DFT results

Compound, Space group, Case, Theory, Result, measured
MgOs2Ta, "Fm-3m, no. 225", -, DFT-r2SCAN, V/N 15 Å³ per atom, -
O8TiZr3(100) surface, "I-42m, no. 121", -, r2SCAN+rVV10, surface energy per unit area 1.8 J/m², -
OSc3Zr(100) surface, "P4/mmm, no. 123", -, r2SCAN+rVV10, surface energy per unit area 1.3 J/m², -
KNbO2(SeO4)·H2O, "P2_1/c, no. 14", "temperature: 300, mass of: Nb, mass: 50.9", "Boltzmann equation in r2SCAN, with Nb's mass set to 50.9", "directionally averaged κL at 300 K from the r2SCAN phonon BTE with one element's mass altered 1.26 W/m-K; largest principal value of the r2SCAN BTE lattice thermal conductivity tensor at 300 K with the mass of one element artificially altered 1.33 W/m-K; minimum over directions of the lattice thermal conductivity κl at 300 K from r2SCAN Boltzmann transport with mass substitution on one element 1.12 W/m-K; κL,max/κL,min at 300 K (r²SCAN, BTE, mass of one element modified) 1.19; κ_lat (avg., isotopically pure, 300 K, r2SCAN-BTE, mass of one element modified) 1.26 W/m-K; average phonon linewidth-to-frequency ratio at 300 K from the r2SCAN Boltzmann transport equation with the mass of one element modified 5.40 %", -
praseodymium oxyselenide, "P-3m1, no. 164", -, r2SCAN+rVV10, calculated density 6.54 g/cm^3; decomposition energy ΔEd (compound minus competing phases) -119 meV per atom, density = 6.65 g/cm³ (hexagonal)
NiZnGa, P63/mmc, -, DFT-r2SCAN, G-modulus 44 GPa; modulus of elasticity 120 GPa, -
α-IrV, -, -, DFT-PBEsol, K0 301 GPa, -
AlOs2Ta(331) surface, "Fm-3m, no. 225", -, DFT-r2SCAN, work function 4.7 eV, -
Al3Sc2(120) surface, "Fdd2, no. 43", -, DFT-r2SCAN, work function 4.1 eV, -
1T-zirconium diselenide, -, -, r2SCAN+D4, maximum over directions of the lattice thermal conductivity (LTC) at 300 K using r²SCAN with a dispersion correction 10.7 W/m-K, -
BaS2, C2/c, -, BSE on r2SCAN, X-ray linear dichroism (XLD) at the sulfur K edge 0.72 Mb; energy of the first S K-edge peak below the conduction band minimum (BSE) 2.1 eV, -
ScW2, Fd-3m, (210) surface, DFT-r2SCAN, work function 3.6 eV, -